With DFT (r2SCAN), we obtain for a neutral P vacancy (V_P) in CrP (Pnma) (P-rich regime) an E_f (unrelaxed) of 2.91 eV and a net magnetic moment change Δμ of 0.4 Bohr magnetons.
Calculations on a neutral Sc vacancy (V_Sc) in ScFe6Ge4 (R-3m) (Sc-rich regime) with DFT (r2SCAN) yield an E_f (unrelaxed) of 2.80 eV and a net magnetic moment change Δμ of 0.0 Bohr magnetons.
With DFT (r2SCAN), we obtain for a neutral P vacancy (V_P) in chalcopyrite ZnGeP2 (I-42d) (P-rich regime) an E_f (unrelaxed) of 2.94 eV and a net magnetic moment change Δμ of 0.9 Bohr magnetons.
With DFT (r2SCAN), we obtain for a neutral B vacancy (V_B) in Pd3B (Pnma) (B-rich regime) an E_f (unrelaxed) of 1.09 eV and a net magnetic moment change Δμ of 0.0 Bohr magnetons.
Calculations on a neutral Co vacancy (V_Co) in Heusler Co2MnGa (Co-rich regime) with DFT (r2SCAN) yield an E_f (unrelaxed) of 1.10 eV and a net magnetic moment change Δμ of 1.8 Bohr magnetons.
Calculations on a neutral Ta vacancy (V_Ta) in Mg2CrTaN4 (P2/m) (Ta-rich regime) with DFT (r2SCAN) yield an E_f (unrelaxed) of 11.65 eV and a net magnetic moment change Δμ of 3 Bohr magnetons.
Calculations on a neutral Al vacancy (V_Al) in Hf3Al3C5 (P63/mmc) (Wyckoff position 4f (1/3, 2/3, 0.18), Al-rich conditions) with DFT (r2SCAN) yield an E_f (unrelaxed) of 5.07 eV.
With DFT (r2SCAN), we obtain for a neutral Y vacancy (V_Y) in CrB-type YSi (Y-rich regime) an E_f (unrelaxed) of 3.56 eV.